DFT results

At the DFT (r2SCAN) level, tetragonal Rb4NpO5 (rubidium neptunium oxide) [No. 79] shows an energy of formation of -2.28 eV per atom.